Computed values

triclinic InAl5P2Bi3As (P1, #1) by MACE-MPA-0 (machine-learned potential) -> ΔHf -0.1 eV per atom
tetragonal In10Sn4Bi (I4/m, #87) by vdW-DF3-opt2 (remark: doubtful: it includes the strain energy of another functional's geometry) -> ΔHf 0.1 eV per atom
Ba4Sr8Mg3In (I4mm) by PET-OMat-S (machine-learned potential) -> ΔHf -0.1 eV per atom
trigonal ScInW2O8 (P-3m1, #164) by SCAN (remark: doubtful: it includes the strain energy of another functional's geometry) -> ΔHf -2.4 eV per atom